First-principles data

Calculations on Cu substituting for Si in Mn2Ni3Si (P63/mmc) (1 in 6) with HSE06 yield a substitution energy of 2.2 eV.